First-principles data

crystal & case & functional & remark & core-level Si 2p3/2 binding-energy shift (relative to Si bonded to 2 H and 2 N in gaseous SiH2(NHtBu)2) [eV] \\
\hline
amorphous SiO2 with 4.1 OH per nm² & Si atom (in C4H12NSi; bonded to 2 H and N, and to O of the surface) of the adsorbed product of the step O-H* + SiH2(NHtBu)2 → O-SiH2(NHtBu)* + tBuNH2, coverage 0.69 per nm² & HSE06 ΔSCF on r2SCAN+rVV10 geometries & not checked against measurements; one small patch, and a learned potential made the glass; the surface is metastable, as it has a lower form; the product may have lower forms & 1.19 \\